First-principles data

Na2IBr in P4/mmm
functional: PET-OMAD-S (machine-learned potential)
G_VRH: 10.18 GPa
polycrystalline Young's modulus (Hill): 25.66 GPa
highest Γ-point phonon frequency of the simulation cell: 163.9 cm⁻¹
E_mix (ref. NaI and NaBr, both Fm-3m): 19.25 meV/atom
polycrystalline Poisson's ratio ν (Hill average): 0.261
speed of sound (longitudinal, polycrystalline): 2.983 km s⁻¹

Y4Sb3P in Pm-3m
functional: PBEsol
G_VRH: 41.74 GPa
polycrystalline Young's modulus (Hill): 104.4 GPa
highest Γ-point phonon frequency of the simulation cell: 196.6 cm⁻¹
E_mix (ref. YSb and YP, both Fm-3m): 79.07 meV/atom
polycrystalline Poisson's ratio ν (Hill average): 0.250
speed of sound (longitudinal, polycrystalline): 4.663 km s⁻¹

rock-salt strontium selenide, applied [001]–[110] shear of +6.75%
functional: PBEsol
G_VRH: 29.01 GPa
polycrystalline Young's modulus (Hill): 71.76 GPa
energy difference ΔE with respect to the unstrained lattice: 9.060 meV/atom
shearing stress (τ): 1.447 GPa
polycrystalline Poisson's ratio ν (Hill average): 0.237

tetragonal magnesium hydride
functional: PBEsol
G_VRH: 32.68 GPa
polycrystalline Young's modulus (Hill): 81.01 GPa
elastic stiffness c11: 68.76 GPa
elastic stiffness c12: 41.41 GPa
elastic stiffness c13: 31.24 GPa